DFT results

Formula & Symmetry & Theory & Electronic contribution to the dielectric constant from r2SCAN \\
\hline
ordered Cd$_{0.75}$Zn$_{0.25}$O & Pmn2$_1$ & r²SCAN & 6.92 \\
Mg2Zn3SeS4 & I-4m2 & r²SCAN & 4.81 \\
Bi$_2$Ca$_2$Se$_5$ & P$\bar{3}$m1 & r²SCAN & 9.14 \\
ZnBa$_2$P$_2$ & Ibam & r²SCAN & 8.44 \\
tetragonal Ag$_{2}$BeGeSe$_{4}$ & I$\bar{4}$ & r²SCAN & 8.03 \\
SnCdAg$_2$Se$_3$S & Cm & r²SCAN & 8.82 \\
Mg$_3$Si$_4$O$_{12}$ & Cc & r²SCAN & 2.39 \\
2H-TaNaS$_2$ & - & r²SCAN & 10.10 \\
ZnIn2GeN4 & I-42m & r²SCAN & 7.04 \\
K2ZnGeS4 & I-4 & r²SCAN & 4.32 \\
ilmenite-type ZnTiO3 & R-3 & r²SCAN & 5.31 \\
NaRbSe$_2$O$_7$ & P$\bar{1}$ & r²SCAN & 2.51 \\
Mg2SiSe4 & Pnma & r²SCAN & 5.48 \\
KMgBi & P4/nmm & r²SCAN & 8.01 \\
Nb$_3$InO$_9$ & Cc & r²SCAN & 5.17 \\
ScAlB$_2$O$_6$ & R$\bar{3}$ & r²SCAN & 3.37 \\
HfLaF$_7$ & P2$_1$ & r²SCAN & 2.19 \\
AgZnGaTe3 & I-42d & r²SCAN & 9.35 \\
YLiRb$_2$I$_6$ & Fm$\bar{3}$m & r²SCAN & 3.48 \\
GaScCa$_2$O$_5$ & Ima2 & r²SCAN & 3.67 \\
half-Heusler SnRhTa & - & r²SCAN & 18.32 \\
RbSmGeSe4 & P212121 & r²SCAN & 5.56 \\
InRbTe$_2$ & I4/mcm & r²SCAN & 6.42 \\
IrAsSe & P2$_1$3 & r²SCAN & 15.04 \\